{"formula": "Ga4Al4TeSe3S4", "sg": "P3m1", "xc": "PET-OMat-S+D3(BJ) (machine-learned potential)", "C44 [GPa]": 8.60, "highest Γ-point phonon frequency of the simulation cell [cm⁻¹]": 423.2, "energy of mixing ΔE_mix (reference states: GaAlTeS and GaAlSeS, both in space group P3m1) [meV/atom]": 1.505, "polycrystalline Poisson's ratio ν (Hill average)": 0.247}